Computed values

DFT-PBEsol predicts that ZnSnO3 (zinc metastannate) in R32 has an average electron effective mass of 0.18 m₀.